Computed values

Within HSE06+D3(BJ), monoclinic Pt₂S₃Se₃Ta in Cm ((100) in-plane biaxial strain of +2.4%) is found to have a calculated energy band gap of 0.0 eV.